{"compound": "Cs2GeCl4 (013)", "space_group": "Pnma, No. 62", "method": "r2SCAN+rVV10", "surface energy per unit area [J/m²]": 0.23}
{"compound": "Mn2Fe3GeSi2 (100)", "space_group": "Cmcm, No. 63", "method": "DFT-r2SCAN", "surface energy per unit area [J/m²]": 1.64}
{"compound": "MnFeB (101)", "space_group": "Fmmm, No. 69", "method": "DFT-r2SCAN", "surface energy per unit area [J/m²]": 2.41}
{"compound": "Ti2Ta2O9 (111)", "space_group": "C2/c, No. 15", "method": "DFT-r2SCAN", "surface energy per unit area [J/m²]": 1.04}
{"compound": "Ac3Os4Ge13", "space_group": "I-4m2", "system": "(101) surface, another cut", "method": "DFT-r2SCAN", "surface energy per unit area [J/m²]": 0.97}
{"compound": "OsInGa2 (111)", "space_group": "P4_2/mnm, No. 136", "method": "r2SCAN+rVV10", "surface energy per unit area [J/m²]": 1.42}
{"compound": "SrCo2F6 (010)", "space_group": "Cm, No. 8", "method": "DFT-r2SCAN", "surface energy per unit area [J/m²]": 0.59}
{"compound": "Na15Sc7Ir8O30 (10-1)", "space_group": "C2/m, No. 12", "method": "DFT-r2SCAN", "surface energy per unit area [J/m²]": 1.41}
{"compound": "GaWTe3 (0001)", "space_group": "P3, No. 143", "method": "r2SCAN+D4", "surface energy per unit area [J/m²]": 0.11}
{"compound": "CaAl2ThO6 (010)", "space_group": "Pmc2_1, No. 26", "method": "DFT-r2SCAN", "surface energy per unit area [J/m²]": 1.55}
{"compound": "ZrMo2O8", "space_group": "C2/c", "system": "(001) surface", "method": "DFT-r2SCAN", "surface energy per unit area [J/m²]": 0.56}
{"compound": "HfNiB2 (101)", "space_group": "Cmcm, No. 63", "system": "ISPIN = 1", "method": "DFT-r2SCAN", "surface energy per unit area [J/m²]": 2.96}
{"compound": "AgAl3Sb2Te2 (001)", "space_group": "P-4m2, No. 115", "method": "r2SCAN+rVV10", "surface energy per unit area [J/m²]": 0.37}
{"compound": "MgGa2SiAs4 (103)", "space_group": "I-42m, No. 121", "method": "DFT-r2SCAN", "surface energy per unit area [J/m²]": 0.80}
{"compound": "InGaAs2 (102)", "space_group": "P-42c, No. 112", "method": "r2SCAN+rVV10", "surface energy per unit area [J/m²]": 0.75}
{"compound": "CaYSi2Te6 (211)", "space_group": "P2_1, No. 4", "method": "r2SCAN+rVV10", "remark": "perhaps lowered by a distortion", "surface energy per unit area [J/m²]": 0.41}
{"compound": "LuAg3Sb2S6 (10-11)", "space_group": "R3, No. 146", "method": "r2SCAN+rVV10", "remark": "perhaps lowered by a distortion", "surface energy per unit area [J/m²]": 0.44}
{"compound": "SbTe3", "space_group": "P-3m1", "system": "(10-11) surface", "method": "r2SCAN+rVV10", "surface energy per unit area [J/m²]": 0.30}
{"compound": "ReSiB", "space_group": "I4mm", "system": "(105) surface", "method": "DFT-r2SCAN", "surface energy per unit area [J/m²]": 2.58}
{"compound": "CsSc3Ru2Sn (001)", "space_group": "I4/mmm, No. 139", "method": "DFT-PBEsol", "surface energy per unit area [J/m²]": 0.04}
{"compound": "PbLa7GaAl7O24", "space_group": "P1", "system": "(01-1) surface", "method": "DFT-r2SCAN", "surface energy per unit area [J/m²]": 1.57}
{"compound": "SrSnTe2", "space_group": "Pmn21", "system": "(111) surface", "method": "DFT-r2SCAN", "surface energy per unit area [J/m²]": 0.26}
{"compound": "Al23VTe12S24 (010)", "space_group": "P1, No. 1", "method": "DFT-r2SCAN", "remark": "perhaps lowered by a distortion", "surface energy per unit area [J/m²]": 0.59}
{"compound": "BiCuCl4 (112)", "space_group": "P4_122, No. 91", "method": "DFT-r2SCAN", "surface energy per unit area [J/m²]": 0.19}